Simulation summary

C<sub>2</sub>Sc<sub>4</sub>Se (Cmcm) | r2SCAN meta-GGA | average Bader volume of Sc 11.3 Å3 | average Bader volume of C 19.1 Å3 | average Bader volume of Se 28.6 Å3